DFT results

Task: estimate the DD-PBE0 on r2SCAN+rVV10 geometries result for a superlattice of alternating rutile TiO₂ and ZrO₂ layers in the (110) orientation (3 and 1 cation planes in turn, stress-free, space group Pm) (remark: not checked against measurements; the rutile cell can't hold a distortion that may lower it; functionals give different space groups).
Answer: calculated energy band gap 3.56 eV

Task: estimate the ωB97M-V/SMD//B3LYP-D4 result for the aqueous Si(GeH₃)(OH)₂-GeH₃ + NH₂O⁻ reaction (Si–Ge cleavage, SiGe cluster model) (3 further explicit waters, etchant at 1 mol/L, associative path) (remark: this method missed its lab check).
Answer: G_rel of the product complex (25 °C, reference: infinitely separated reactants) -103.3 kJ/mol

Task: estimate the non-spin-polarized r2SCAN+rVV10//rev-vdW-DF2 result for the reaction CHCCHC* → CCHC* + CH* on Ir(111) (remark: the same calculation in rev-vdW-DF2 missed its lab check; these minima needn't be the lowest).
Answer: intrinsic forward barrier from the minimum immediately before the transition state 0.088 eV and intrinsic reverse barrier from the local minimum adjoining the transition state on the product side 1.197 eV

Q: What does r2SCAN ΔSCF give for an In atom (neighbours O at 2.14, 2.16, 2.17, 2.23, 2.28 and 2.31 Å; nearest metal Zn at 2.79 Å; 3.24 Å from the defect) at interstitial H (charge +1; as a hydroxyl; nearest metals Zn at 2.3 Å, Ga at 2.4 Å, Ga at 2.7 Å, Zn at 2.9 Å and Zn at 3.1 Å) in amorphous mixed oxide of indium, gallium and zinc in the atomic proportions 1:1:2 (remark: not checked against measurements; a learned potential made the glass; includes a lasting rearrangement of the glass; without the cell's charged background, about 0.2 eV higher per unit of positive charge)?
A: The In 3d chemical shift in binding energy, referenced to the average of all In sites in the defect-free film is -0.01 eV.

Q: What does ωB97M-V/SMD//B3LYP-D4 give for the cleavage of the Ge–Si bond by aqueous F⁻ in the GeHF₂-SiH₃ cluster model of SiGe (3 further explicit waters, etchant at 1 mol/L, associative path) (remark: this method missed its lab check)?
A: The reactant complex (RC) electronic energy relative to infinitely separated reactants is -33.7 kJ/mol, the electronic energy of intermediate 1 (adduct) referenced to the infinitely separated reactants is -67.7 kJ/mol, the Eel(TS2, Ge–O forming) − Eel(separated reactants) is -12.7 kJ/mol, the E_elec rel. to isolated reactants (2nd intermediate, adduct) is -20.1 kJ/mol, the electronic energy ΔE of the third TS (rupture of the Ge–Si bond) measured from the isolated reactants is 81.5 kJ/mol and the electronic energy of the third intermediate relative to the separated reactants (with the bond broken and a new group on the center) is 68.7 kJ/mol.

Task: estimate the PBE0-D3(BJ)/SMD//B3LYP-D4 result for the wet chemical oxidation of the Si-Si bond of SiH₂(SiH₃)-SiH₃ (Si cluster model) with aqueous H₂SO₅ (3 further explicit waters, etchant at 1 mol/L, its parts already together, one-step oxidation) (remark: this method missed its lab check).
Answer: largest free energy barrier at 25 °C measured from the reactants or any preceding minimum 113.0 kJ/mol and log10 of the Eyring rate constant per bond (s⁻¹) at 25 °C and 1 M preassociated etchant -7.0

Task: estimate the ωB97M-V//ωB97X-D3(BJ) result for the gas-phase reaction Si(CH3)3(NHSi(CH3)3) + B(OH)(OSiH3)2 → Si(CH3)3(OB(OSiH3)2) + Si(CH3)3(NH2) (second reactant: a molecular model of boron's hydroxyl; surface modeled: silica) (remark: not checked against measurements).
Answer: enthalpy of activation at 298 K (singlet pathway, from separated reactants) 69.5 kJ/mol

Q: What does rev-vdW-DF2 give for Zn(C₂H₅)(hfac)(a) → Zn(C₂H₅)(a) + hfac(a) on the rhodium (111) surface (hfac: hexafluoroacetylacetonate) (remark: this method puts whole depositions too far uphill)?
A: The ΔE of reaction with adsorbates at infinite separation is 0.10 eV.

Q: What does r2SCAN + T-matrix and Boltzmann transport give for substitutional vanadium in diamond (C) (neutral, 1 unpaired electron, 1e20 defects/cm³, 300 K, relaxation-time approximation) (remark: this method missed its lab check; leaves out scattering by the defect's spin or reorientation; rough, as its electronic state depends on the k-points)?
A: The frequency at which the cumulative κL reaches 50% of its total is 8.9 THz and the phonon mean-free-path threshold below which 50% of heat conduction occurs is 180 nm.

Q: What does r2SCAN ΔSCF on HSE06 geometries give for an O atom (bonded to 4 Al at 1.78 to 2.10 Å; 3.2 Å into the amorphous Al2O3 from the interface) in a stack of β-phase Ga₂O₃(2̄01) with an amorphous Al₂O₃ overlayer (remark: atoms' shifts narrowly missed their lab check; one small model of the interface; the glass has partly ordered; includes this model's interface dipole)?
A: The O 1s XPS chemical shift from the mean line in the interior of the β-Ga₂O₃ layer is 0.30 eV.

Q: What does transition-state theory on optB88-vdW//r2SCAN+rVV10 give for the reaction MoO2Br2 → MoO2Br* + Br* on amorphous TiO₂ with 4.1×10¹⁴ OH/cm² (1.46 nm² cell, gas at 10 Pa) (remark: r2SCAN+rVV10 missed its lab check on sticking probabilities; one patch of a glass that a learned potential made; the saddle may be that of another motion; with estimated vibrations)?
A: The log10(k/s⁻¹) from the adsorbed state at 250 °C is 11.0.

Task: estimate the PBE0-D3(BJ) on r2SCAN+rVV10 geometries result for one triplet O2 molecule in amorphous SiO2 with one OH group to six Si (modelled as Si36O75H6) (at one cell's lowest site, centred 3.2 Å from the nearest atom of the undisturbed glass, closest contact O to O 3.13 Å) (remark: not checked against measurements; the glass is a bond-switching model; the search can miss sites where the gas takes an electron or reacts).
Answer: solution energy (relative to the free gas, negative if bound) -0.25 eV

Q: What does harmonic transition-state theory on rev-vdW-DF2 give for scission of surface-bound SiH₂OH into surface-bound SiH₂ and OH on Mo(321) (remark: this method missed its lab check on barriers)?
A: The log10 k_fwd (s⁻¹) at 200 °C is 8.3, the log10 k_fwd (s⁻¹) at 300 °C is 9.1, the log10 k_fwd (s⁻¹) at 400 °C is 9.6 and the base-10 logarithm of the per-site reverse rate constant in s⁻¹ at 300 °C and unit coverages is 3.2.

Q: What does HSE06 give for an interstitial C atom in zinc telluride (ZnTe)?
A: The C–Zn nearest-neighbour bond length for charge +1 is 1.91 Å, the C–Zn nearest-neighbour bond length for charge 0 is 1.96 Å, the C–Zn nearest-neighbour bond length for charge -1 is 1.91 Å and the C–Zn nearest-neighbour bond length for charge -2 is 1.95 Å.

Task: estimate the PBEsol on HSE06 geometries result for a C atom occupying an Al lattice site in corundum (Al₂O₃) (charge +3, spin 1, about C1 symmetry, nucleus: Al with 6 O at 1.83 to 1.99 Å, 1.88 Å from the atom with the most spin).
Answer: quadrupole coupling constant CQ(²⁷Al) -2.18 MHz and net unpaired spin inside the atomic Voronoi polyhedron -0.005 electrons

Task: estimate the ωB97X-D3(BJ) result for gaseous AuI2 (name: gold diiodide).
Answer: Hirshfeld charge on Au 0.17 e, net charge on each I atom from Hirshfeld population analysis -0.09 e, Hirshfeld spin population ρ_spin(Au) 0.21 and Hirshfeld spin density on each iodine atom 0.39